We ran HSE06+SOC on the Ge0.25Si0.75/Ge0.5625Si0.4375 heterojunction (substrate: Ge0.25Si0.75(001)) and found that its conduction band offset E_c(Ge0.5625Si0.4375) − E_c(Ge0.25Si0.75) is 0.153 eV, its valence band offset E_v(Ge0.25Si0.75) − E_v(Ge0.5625Si0.4375) is -0.320 eV, its calculated band gap of Ge0.25Si0.75 is 1.020 eV and its calculated band gap of Ge0.5625Si0.4375 is 0.854 eV.

We ran r²SCAN with HSE06 band edges on a SrGe contact on 4H-SiC(0001) (remark: this method failed its lab check) and found that its Schottky barrier Φ_n is 0.63 eV and its Schottky barrier Φ_p is 2.50 eV.

We ran r²SCAN+rVV10 with HSE06 band edges on CuAu(101) in contact with BaSO4(001) and found that its Schottky barrier Φ_n is 4.65 eV.

When the cubic ZrMo2(100)/monoclinic YTaO4(001) interface is calculated with r²SCAN+rVV10, the closest atomic contact across the interface is 2.13 Å and the interface dipole is -0.62 eV.